- HfS4Ti (space group C2/m): r2SCAN+D3(BJ) E_form -1.72 eV/atom
- K3OBr (space group P4/mbm): r2SCAN E_form -1.54 eV/atom
- 6H-BaRuO3 (space group P63/mmc): r2SCAN E_form -2.01 eV/atom
- Hg3Zn3S4Te2 (space group Cm): PET-OMat-S (machine-learned potential) E_form -0.35 eV/atom
- S9Sc4Te3 (space group Cm): rev-vdW-DF2 E_form -1.17 eV/atom
- Mg3ZnAl (space group C2/m): LDA (remark: doubtful: it includes the strain energy of another functional's geometry) E_form 0.04 eV/atom
- Cs2AgAuCl4F2 (space group Fmmm): PBEsol E_form -1.34 eV/atom
- GeS4Se2Sn3Te2 (space group Cm): LDA (remark: doubtful: it includes the strain energy of another functional's geometry) E_form -0.28 eV/atom
- La3BiSe2 (space group P-3m1): SevenNet-l3i5 (machine-learned potential) E_form -1.70 eV/atom
- MgPd4Sn2Y (space group R-3m): r2SCAN+D3(BJ)-ATM (remark: doubtful: it includes the strain energy of another functional's geometry) E_form -0.78 eV/atom
- LiZrAu4 (space group F-43m): r2SCAN E_form -0.24 eV/atom
- SrScPt2Zn (space group I-4m2): PET-MAD-S 1.6 (machine-learned potential) E_form -0.98 eV/atom
- Pd8GaTe2 (space group P-1): PET-OMAD-S (machine-learned potential) E_form -0.35 eV/atom
- Ca2NiPd11Ta2 (space group I4/mmm): MACE-MPA-0 (machine-learned potential) E_form -0.48 eV/atom
- rock-salt CTh: rev-vdW-DF2 (remark: doubtful: it includes the strain energy of another functional's geometry) E_form -0.39 eV/atom [experiment: formation enthalpy = -0.6416 eV/atom (face-centred cubic, 298 K)]
- Al6BiGa2P6Sb (space group Cm): SevenNet-l3i5 (machine-learned potential) E_form -0.37 eV/atom